Computed values

ordered InTe$_{0.375}$Se$_{0.375}$S$_{0.25}$ (Pm, monoclinic) by PET-MAD-S 1.6+D3(BJ) (machine-learned potential) → bulk modulus B$_0$ 28 GPa
HfSiO$_4$ (Cmmm, orthorhombic) by PBE → bulk modulus B$_0$ 237 GPa